Computed values

With ωB97X-D3(BJ), we obtain for gaseous TeOCl2 (name: dichlorooxotellurium) a Te-O distance of 1.760 Å, a Te-Cl distance (center to ligand) of 2.322 Å, a Cl-Te-Cl angle of 95 degrees, a smallest Cl-Te-O angle of 103 degrees and a largest Cl-Te-O angle of 104 degrees.

With ωB97X-D3(BJ), we obtain for gaseous Te(OMe)⁺ (triplet, cation of: methoxotellurium) a Te-O distance of 1.853 Å.